Calculated properties

As vacancy with added H near the interface of Al2O3 on cation-terminated In0.5Ga0.5As(001), 4.9 Å from interface 1 into the In0.5Ga0.5As, whose upper (001) face is cation-terminated and abuts Al2O3 / r2SCAN (remark: one site in one model; this method missed its lab check) / Ga–H bond length in charge state +2 1.595 Å / Ga-H stretch harmonic vibrational frequency in the +2 charge state 1683 1/cm / anharmonic Ga–H stretching frequency, charge state +2 1585 1/cm / harmonic Ga-D stretching-mode wavenumber in the +2 charge state 1199 1/cm / anharmonic Ga-D LVM wavenumber, q = +2 1149 1/cm